First-principles data

| Crystal | Space group | Method | ΔEf [eV atom⁻¹] |
|---|---|---|---|
| AuGeN | P21/m, #11 | r²SCAN | -0.03 |
| cubic indium digermanate | - | r²SCAN | -1.84 |